{"compound": "Gd3CuO6", "space_group": "P-1", "method": "r2SCAN", "gain of a spin spiral over the lowest collinear order [meV per magnetic atom]": 0.0, "angle from collinear of the spiral's nearest spins that turn [°]": 0.00, "twist of the spin spiral [° per nm]": 0}
{"compound": "marcasite iron disulfide", "method": "r2SCAN", "energy to give off solid S [eV per S atom]": 0.38, "mass that the first step gives off as S [%]": 20.0}
{"compound": "Hf3SiO8", "space_group": "I-42m", "method": "r2SCAN", "magnetic moment [μB/atom]": 0.0}
{"compound": "MoCs2F6", "space_group": "P-3m1", "method": "r²SCAN+U", "remark": "the magnetic order is undecided", "magnetic moment [μB/atom]": 0.2}